First-principles data

Within transition-state theory on rev-vdW-DF2//r2SCAN+rVV10, the reaction [C6H6N]* + GaMe3 → Me* + [C6H6N]GaMe2 (GaMe3 = trimethylgallium) at a full inhibitor layer of aniline (bound by aniline → C6H6N* + ½ H2; 4.5 per nm²), less one molecule per cell, on clean TiN(100) surface (1.78 nm² surface unit cell, gas-phase pressure of 10 Pa) (remark: not checked against measurements; with estimated vibrations) is found to have an Arrhenius activation energy referenced to the adsorbed state at 250 °C of 0.93 eV, a log10 of the rate constant from the adsorbed state in s⁻¹ at 250 °C of 1.6, a log10 kr (reverse reaction, kr in s⁻¹) at 250 °C of 12.3, an Ea,des of the gaseous product at 250 °C (Arrhenius) of 1.07 eV, a log10(k_des/s⁻¹) of the gaseous product at 250 °C of 9.5 and a log10 of the reactive sticking probability at 250 °C of -11.9.